{"formula": "gas-phase dissociative ionization e⁻ + ZrCp(NMe2)3 → ZrCp(NMe2)2⁺ + NMe2 + 2 e⁻", "xc": "PBE0-D3(BJ)//ωB97X-D3(BJ)", "remark": "not checked against measurements", "0 K thermochemical limit for the reaction [eV]": 8.62}
{"formula": "dissociation of an isolated SiCl2I molecule into SiClI and Cl⁻ upon capture of a free electron", "xc": "r²SCAN-D4//ωB97X-D3(BJ)", "remark": "not checked against measurements", "0 K thermochemical limit for the reaction [eV]": -0.40}
{"formula": "the gas-phase dissociative ionization e⁻ + Se(NMe2) → Se + NMe2⁺ + 2 e⁻", "xc": "ωB97M-V//ωB97X-D3(BJ)", "remark": "not checked against measurements; a ground state's spin is unsure; the ion is taken intact, though it has a lower isomer", "0 K thermochemical limit for the reaction [eV]": 11.27}
{"formula": "the gas-phase dissociative ionization e⁻ + MoOClI → MoClI + O⁺ + 2 e⁻", "xc": "r²SCAN-D4//ωB97X-D3(BJ)", "remark": "not checked against measurements", "0 K thermochemical limit for the reaction [eV]": 20.42}
{"formula": "gas-phase electron-impact dissociative ionization GaCl2(OCH2CF3) + e⁻ → OCH2CF3⁺ (rearranged) + GaCl2 + 2e⁻", "xc": "r²SCAN-D4//ωB97X-D3(BJ)", "remark": "not checked against measurements", "0 K thermochemical limit for the reaction [eV]": 11.51}
{"formula": "the gas-phase dissociative ionization e⁻ + InMe3(OH2) → InMe3 + H2O⁺ + 2 e⁻", "xc": "CCSD(T)//ωB97X-D3(BJ)", "remark": "not checked against measurements", "0 K thermochemical limit for the reaction [eV]": 12.94}
{"formula": "gas-phase dissociative ionization e⁻ + ZnCl2(NCMe) → ZnCl2 + MeCN⁺ + 2 e⁻", "case": "NCMe: acetonitrile", "xc": "PBE0-D3(BJ)//ωB97X-D3(BJ)", "remark": "not checked against measurements", "0 K thermochemical limit for the reaction [eV]": 12.41}
{"formula": "gas-phase ion-pair formation e⁻ + TeHMe → TeH⁻ + CH3⁺ + e⁻", "xc": "CCSD(T)//ωB97X-D3(BJ)", "remark": "not checked against measurements", "0 K thermochemical limit for the reaction [eV]": 9.98}